Compound & Case & Functional & Remark & Result \\
\hline
amorphous 3:2:1 indium-gallium-zinc oxide & O atom (bonded to 1 In and 2 Ga; 3.70 Å from the defect) at interstitial H (charge -1; as H on metal; nearest metals In at 1.8 Å, Ga at 2.0 Å, Zn at 2.0 Å, Ga at 2.8 Å and Ga at 3.1 Å) & HSE06 on r²SCAN geometries & such values missed their lab check; a learned potential made the glass; usually not the lowest form at this charge & ¹⁷O quadrupolar coupling constant C_Q 4.50 MHz \\
amorphous gallium zinc oxide with an atomic Ga:Zn ratio of 2:1 & O atom (bonded to 2 Ga; 2.71 Å from the defect) at an O vacancy with one H 2.8 Å away (charge -1; as H on metal; the missing O was bonded to 2 Ga and 1 Zn; the metals nearest to the vacant site are Ga at 1.5 Å, Ga at 1.5 Å, Zn at 2.6 Å, Ga at 3.5 Å and Zn at 3.5 Å) & HSE06 on r²SCAN geometries & such values missed their lab check; a learned potential made the glass; metals trap two of the electrons & ¹⁷O quadrupolar coupling constant C_Q -5.60 MHz \\
amorphous In-Zn oxide (In:Zn = 1:1) & O atom (bonded to 3 In and 1 Zn; 3.93 Å from the defect) at interstitial H (charge +1; as a hydroxyl; nearest metals In at 2.6 Å, In at 2.7 Å, In at 2.7 Å, In at 2.8 Å and In at 2.9 Å) & LAK on r²SCAN geometries & such values missed their lab check; a learned potential made the glass & ¹⁷O quadrupolar coupling constant C_Q -2.29 MHz \\
amorphous indium zinc oxide with an atomic In:Zn ratio of 1:2 & O atom (bonded to 3 In and 1 Zn; 3.44 Å from the defect) at interstitial H (charge -1; as H on metal; nearest metals Zn at 1.6 Å, Zn at 1.8 Å, Zn at 2.5 Å, In at 2.9 Å and Zn at 3.3 Å) & LAK on r²SCAN geometries & such values missed their lab check; a learned potential made the glass; usually not the lowest form at this charge & ¹⁷O quadrupolar coupling constant C_Q 1.43 MHz \\
amorphous gallium zinc oxide with an atomic Ga:Zn ratio of 1:5 & O atom (bonded to 3 Zn; to 1 Ga and 3 Zn without the defect; 1.56 Å from the defect) at interstitial H (charge +1; as a hydroxyl; nearest metals Zn at 2.4 Å, Zn at 2.5 Å, Zn at 2.5 Å, Zn at 2.6 Å and Zn at 2.8 Å) & HSE06 on r²SCAN geometries & such values missed their lab check; a learned potential made the glass; includes a lasting rearrangement of the glass & ¹⁷O quadrupolar coupling constant C_Q 3.69 MHz \\
amorphous In-Ga oxide (In:Ga = 3:1) & O atom (bonded to 4 In; 2.72 Å from the defect) at an O vacancy with one H 3.2 Å away (charge -1; as H on metal; the missing O was bonded to 4 In; the metals nearest to the vacant site are In at 1.8 Å, In at 1.8 Å, In at 2.4 Å, In at 3.8 Å and In at 3.8 Å) & r2SCAN meta-GGA & such values missed their lab check; a learned potential made the glass; metals trap two of the electrons, and in HSE06 such forms are almost never as stable as charge +1 & ¹⁷O quadrupolar coupling constant C_Q 0.76 MHz; quadrupole asymmetry parameter η 0.83 \\
amorphous indium gallium oxide with an atomic In:Ga ratio of 2:1 & O atom (bonded to 3 In and 1 Ga; 3.54 Å from the defect) at an O vacancy (charge +2; the missing O was bonded to 2 In and 2 Ga; nearest metals Ga at 2.3 Å, Ga at 2.3 Å, In at 2.4 Å, In at 2.4 Å and In at 3.6 Å) & HSE06 on r²SCAN geometries & such values missed their lab check; a learned potential made the glass & ¹⁷O quadrupolar coupling constant C_Q 2.58 MHz \\
amorphous indium gallium oxide with an atomic In:Ga ratio of 1:2 & O atom (bonded to 3 Ga; 2.79 Å from the defect) at an O vacancy (charge 0; the missing O was bonded to 3 Ga; nearest metals Ga at 1.6 Å, Ga at 1.7 Å, Ga at 2.3 Å, Ga at 2.9 Å and Ga at 3.1 Å) & r2SCAN meta-GGA & such values missed their lab check; a learned potential made the glass & ¹⁷O quadrupolar coupling constant C_Q 5.55 MHz; quadrupole asymmetry parameter η 0.14 \\
amorphous gallium zinc oxide with an atomic Ga:Zn ratio of 1:2 & O atom (bonded to 2 Ga and 2 Zn; to 1 Ga and 2 Zn without the defect; 3.75 Å from the defect) at an O vacancy (charge +2; the missing O was bonded to 1 Ga and 2 Zn; nearest metals Ga at 1.9 Å, Zn at 2.6 Å, Zn at 3.0 Å, Ga at 3.0 Å and Zn at 3.6 Å) & r2SCAN meta-GGA & such values missed their lab check; a learned potential made the glass & ¹⁷O quadrupolar coupling constant C_Q 2.92 MHz; quadrupole asymmetry parameter η 0.83 \\
amorphous 5:1:6 indium-gallium-zinc oxide & O atom (bonded to 2 In and 2 Zn; 3.53 Å from the defect) at interstitial H (charge +1; as a hydroxyl; nearest metals Zn at 2.4 Å, Ga at 2.6 Å, Zn at 2.6 Å, Zn at 2.7 Å and In at 2.8 Å) & LAK on r²SCAN geometries & such values missed their lab check; a learned potential made the glass & ¹⁷O quadrupolar coupling constant C_Q -1.83 MHz \\
amorphous gallium zinc oxide with an atomic Ga:Zn ratio of 5:1 & O atom (of a hydroxyl; neighbours Ga at 2.08 Å (which has 6 O), Zn at 2.08 Å (3 O), Ga at 2.18 Å (5 O); H at 0.997 Å; 1.0 Å from the defect) at interstitial H (charge -1; as a hydroxyl; nearest metals Zn at 2.2 Å, Ga at 2.6 Å, Ga at 2.7 Å, Ga at 2.8 Å and Ga at 2.9 Å) & r2SCAN meta-GGA & such values missed their lab check; a learned potential made the glass; metals trap two of the electrons; includes a lasting rearrangement of the glass & ¹⁷O quadrupolar coupling constant C_Q -4.31 MHz; quadrupole asymmetry parameter η 0.36 \\
amorphous In-Ga-Zn oxide (In:Ga:Zn = 1:4:1) & O atom (bonded to 1 In, 1 Ga and 1 Zn; 3.01 Å from the defect) at an O vacancy holding one H (charge -1; as H on metal; the missing O was bonded to 3 Ga and 1 Zn; nearest metals Ga at 1.5 Å, Ga at 1.8 Å, Zn at 2.2 Å, Ga at 2.4 Å and Zn at 3.4 Å) & LAK on r²SCAN geometries & such values missed their lab check; a learned potential made the glass; it may ionize in a larger cell; metals trap two of the electrons, and in HSE06 such forms are almost never as stable as charge +1 & ¹⁷O quadrupolar coupling constant C_Q 4.84 MHz \\
amorphous 2:1:3 indium-gallium-zinc oxide & O atom (bonded to 1 In and 3 Zn at 1.90 to 2.06 Å), defect-free, quenched sample 3 & LAK on r²SCAN geometries & such values missed their lab check; a learned potential made the glass & ¹⁷O quadrupolar coupling constant C_Q 1.60 MHz \\
amorphous In-Ga-Zn oxide (In:Ga:Zn = 1:1:2) & O atom (bonded to 2 In and 1 Zn; to 2 In and 2 Zn without the defect; 2.91 Å from the defect) at an O vacancy holding one H (charge -1; as H on metal; the missing O was bonded to 1 In, 1 Ga and 2 Zn; nearest metals In at 1.6 Å, Ga at 1.6 Å, Zn at 2.5 Å, Ga at 2.9 Å and Zn at 2.9 Å) & LAK on r²SCAN geometries & such values missed their lab check; a learned potential made the glass; metals trap two of the electrons, and in HSE06 such forms are almost never as stable as charge +1 & ¹⁷O quadrupolar coupling constant C_Q -4.56 MHz \\
amorphous indium gallium oxide with an atomic In:Ga ratio of 1:5 & O atom (bonded to 1 In and 2 Ga at 1.82 to 2.19 Å), defect-free, quenched sample 4 & LAK on r²SCAN geometries & such values missed their lab check; a learned potential made the glass & ¹⁷O quadrupolar coupling constant C_Q 5.36 MHz \\
amorphous gallium zinc oxide with an atomic Ga:Zn ratio of 1:1 & O atom (bonded to 2 Ga and 2 Zn; 3.16 Å from the defect) at interstitial H (charge -1; as a hydroxyl; nearest metals Ga at 2.5 Å, Zn at 2.6 Å, Zn at 2.7 Å, Ga at 2.7 Å and Ga at 3.6 Å) & r2SCAN meta-GGA & such values missed their lab check; a learned potential made the glass; metals trap two of the electrons; includes a lasting rearrangement of the glass; the sign means little, as η is near 1 & ¹⁷O quadrupolar coupling constant C_Q -1.87 MHz; quadrupole asymmetry parameter η 0.95 \\